Simulation summary

[G0W0@ωB97X-D3(BJ)//ωB97X-D3(BJ)] gaseous BH(OEt), name: ethoxohydridoboron (remark: not checked against measurements): EB of occupied level 1 (numbered from the HOMO, degenerate levels grouped) = 8.0 eV, EB of occupied level 2 (numbered from the HOMO, degenerate levels grouped) = 12.2 eV, EB of occupied level 3 (numbered from the HOMO, degenerate levels grouped) = 12.6 eV, EB of occupied level 4 (numbered from the HOMO, degenerate levels grouped) = 12.8 eV, EB of occupied level 5 (numbered from the HOMO, degenerate levels grouped) = 13.7 eV, EB of occupied level 6 (numbered from the HOMO, degenerate levels grouped) = 14.0 eV
[r2SCAN] an O vacancy near the interface of Al2O3 on Si(001), 2.8 Å into the amorphous Al2O3 from interface 1, the upper (001) face of Si against Al2O3, total charge +1, reaction: H in the O vacancy → the vacancy + H on a nearby anion (remark: one path at one site in one model; only H's modes are counted; not checked against measurements): vibrational zero-point term in the forward activation barrier for ¹H = -0.067 eV, change in forward barrier height due to zero-point energy, deuterated = -0.047 eV, zero-point correction to the reverse barrier with hydrogen = -0.148 eV, ZPE(transition state) − ZPE(final state) for deuterium = -0.105 eV, zero-point energy correction to the reaction energy, with hydrogen = 0.081 eV, change in reaction energy due to zero-point energy, deuterated = 0.057 eV